{"formula": "zinc-blende Si0.5Sn0.5", "xc": "DFT (r2SCAN)", "calculated VBM–CBM gap [eV]": 0.80}
{"formula": "Na2CoO2 (sodium cobalt oxide)", "sg": "C2/c, no. 15", "xc": "DFT (r2SCAN)", "largest atomic spin magnetic moment [μB]": 2.550}